cleavage of HCOOH* into CHOH* and O* on the (0001) face of ruthenium predosed with 1.9 chd per square nanometre, 1.59 nm² cell, chd: 1,3-cyclohexadiene
functional: optB88-vdW//rev-vdW-DF2
remark: the same calculation in rev-vdW-DF2 missed its lab check on clean surfaces' barriers; any barrier to entering the layer is left out
apparent activation energy relative to the gas-phase reactant: -0.15 eV

reaction HI* → H* + I* on Mo(110) precovered with 1.1 PhMe per nm², cell cross-section 1.75 nm^2
functional: rev-vdW-DF2
remark: this method missed its lab check on clean surfaces' barriers; any barrier to entering the layer is left out
apparent activation energy relative to the gas-phase reactant: -0.81 eV